First-principles data

Q: What does HSEsol+SOC give for cubic CuRuYLa in No. 216?
A: The calculated band gap is 0.00 eV.